- bixbyite indium oxide (Ia-3), interstitial nitrogen atom (N_i), q = +2, S = 1/2, approximately C1 symmetry: PBEsol on HSE06 geometries integrated spin density summed over all In sites 0.04 electrons, integrated spin density summed over all N sites 0.58 electrons, integrated spin density summed over all O sites 0.38 electrons